First-principles data

Sc3Si2 [No. 127]
functional: HSE06 hybrid DFT
volume: 19.3 Å³/atom

AlPt3 [No. 221], under biaxial strain of -0.8% in the (110) plane
functional: DFT-LDA
volume: 14.2 Å³/atom